DFT results

- rhombohedral MnCrTe2Cl (space group R3m): r2SCAN+rVV10 calculated band gap 0.45 eV
- triclinic CdSbS3 (space group P-1): r2SCAN+rVV10 lowest optical vibration at Γ 55 cm⁻¹, highest vibration at Γ, with the longitudinal shift 479 cm⁻¹
- monoclinic KGe5As5P2 (space group C2/m): r2SCAN+rVV10 lowest optical vibration at Γ 20 cm⁻¹, highest vibration at Γ, with the longitudinal shift 373 cm⁻¹
- monoclinic SiB2O5 (space group C2): r2SCAN+rVV10 (remark: without LO-TO splitting) highest zone-center phonon frequency 1430 cm⁻¹
- tetragonal TiNb10Cu (space group P4/nmm): DFT (r2SCAN) volume 17.4 Å³ per atom
- Zr3Pb (space group Pm-3n): DFT (r2SCAN) net magnetic moment 0.26 μB per atom
- rhombohedral Bi2ScAlO6 (space group R3): hybrid DFT (HSE06) calculated least direct gap 4.28 eV, density 7.79 g/cm³
- trigonal SrCaN (space group P3m1): optB86b-vdW formation energy -0.78 eV per atom
- hexagonal CsBeSb (space group P63/mmc): DFT (r2SCAN) net magnetic moment 0.00 μB per atom
- triclinic SnPO3F (tin(II) monofluorophosphate) (space group P1): DFT (PBEsol) density 3.57 g/cm³
- trigonal HoCu3Cl6 (space group P31m): DFT (r2SCAN) (remark: without LO-TO splitting) highest zone-center phonon frequency 307 cm⁻¹
- tetragonal CaHfRh4Si4 (space group P4/mmm): DFT (r2SCAN) volume 15.8 Å³ per atom
- Bi2CdS4 (space group Fd-3m): DFT (PBEsol) net magnetic moment 0.00 μB per atom
- tetragonal Zr2CN (space group P4/mmm): DFT (r2SCAN) resistivity at 300 K 14.3 μΩ cm
- orthorhombic Rb2ZnTiO4 (space group Cmc21): hybrid DFT (HSE06) calculated band gap 4.96 eV
- orthorhombic TaNbB4 (space group Pmmm), compare: mixture: PBE against the same mixture energy in PBE above the mixture of its competing phases 19 meV per atom
- triclinic Ta2H7SiAs3O18 (space group P1): r2SCAN, static, by perturbation theory powder's static d 2.94 pm/V, static d for like polarisations in the best direction 5.88 pm/V
- hexagonal Sr2PtGaGe2 (space group P-6m2): DFT (PBEsol) net magnetic moment 0.00 μB per atom
- tetragonal Rb2CaTiO4 (space group I-4): DFT (r2SCAN) net magnetic moment 0.00 μB per atom
- LaBi2O4I (space group P4/mmm): DFT (r2SCAN) density 7.89 g/cm³, energy above competing phases -55 meV/atom, cohesive energy 4.69 eV/atom
- tetragonal Pb2TiGeO6 (space group I4mm), temperature: 300, bands: hse06, carriers: holes, doping: 19: phonons at Γ and the response to a field (r2SCAN+rVV10) static permittivity, as AMSET was given it 41.0, polar phonon's effective energy 55 meV
- cubic CoRh2Zn (space group Fm-3m): DFT (r2SCAN) volume 13.2 Å³ per atom
- Rb2TaO3(OH) (space group Cm): DFT (r2SCAN) net magnetic moment 0.00 μB per atom
- triclinic LiZnI7 (space group P1): DFT (r2SCAN) volume 41.6 Å³ per atom